Calculated properties

WC predicts that monoclinic La₄B₂N₅ (C2/m) (under uniaxial strain of +1.6% in the [100] direction) has a density of states within about 0.4 eV of the Fermi level of 0.144 states/eV per atom.

LDA gives orthorhombic Sn₂MoNbS₈ (Pmm2) a density of states within about 0.4 eV of the Fermi level of 0.438 states/eV per atom.